Computed values

With ωB97M(2)//PBE0-D3(BJ), we obtain for the gas-phase reaction PbH3 → PbH2 + H a bond dissociation enthalpy at 298 K of 134.9 kJ/mol. Calculations on the (O_i + C_i) complex in 4H-carborundum (P63mc) (4H polytype, charge +1, spin 1/2, about Cs symmetry, nucleus: C with 4 Si at 1.79 to 1.91 Å, 2.85 Å from the atom with the most spin, mean of 2 alike) with HSE06 hybrid DFT yield a smallest-magnitude principal value of the ¹³C hyperfine tensor of 20.8 MHz, a ¹³C hyperfine principal value A2 (intermediate in magnitude) of 21.3 MHz, a principal ¹³C hyperfine coupling constant of largest magnitude of 30.5 MHz and a core-polarization contribution to the ¹³C isotropic hyperfine coupling constant of -2.71 MHz.